| Crystal | Space group | System | Theory | Result |
|---|---|---|---|---|
| ScIn2AlN4 | P-42m | Si_{Al}, 1 out of 4 | DFT (LDA) | calculated largest spacing between adjacent energy levels near the Fermi level 1.275 eV; calculated occupied-unoccupied gap 0.000 eV |
| SiSSe | P1 | P_{Se} (site 1 of 4), 12.5% P doping | HSE06@PBE | calculated largest spacing between adjacent energy levels near the Fermi level 1.596 eV; calculated occupied-unoccupied gap 1.418 eV; net μ_spin per cell 1 μ_B; maximum atom-resolved spin moment 0.260 μ_B |
| W2MoS4Se2 | P3m1 | neutral Mo_{W} (site 1 of 2), simulation box of 36 atoms | DFT-HSE06 | calculated largest spacing between adjacent energy levels near the Fermi level 1.274 eV; calculated occupied-unoccupied gap 1.274 eV |
| InGaSeTe | R3m | Sb_{Se}, -2.4% biaxial strain in the (0001) plane (indexed on the ordered cell), 1 in 7 | PBE+D3(BJ) | calculated largest spacing between adjacent energy levels near the Fermi level 0.415 eV; calculated occupied-unoccupied gap 0.000 eV |